compound	symmetry	system	functional	remark	result
clean Y₂O₃(111), bixbyite (D5_3) structure	-	top Y atom (originally bonded to 5 O) carrying 1 acnac (the surface has 1 H on its O atoms; acnac = 4-iminopent-2-en-2-olate), 1.94 nm² cell	r2SCAN+rVV10	a state may be metastable	Bader charge of the Y atom 2.22 e; total ligand charge by Bader partitioning -0.84 e; outward shift of the Y atom 0.05 Å; shortest bond distance from the Y atom to the surface 2.20 Å; number of surface bonds retained by the Y atom 5
α-quartz SiO₂	No. 154	pair made of a N-on-O substitution and a Mg-on-Si substitution (N_O–Mg_Si), charge 0, spin 1/2, about C1 symmetry, nucleus: Si with 4 O at 1.60 to 1.71 Å, 2.87 Å from the atom with the most spin	DD-PBE0 on HSE06 geometries	-	atomic spin population (Voronoi partitioning) 0.006 electrons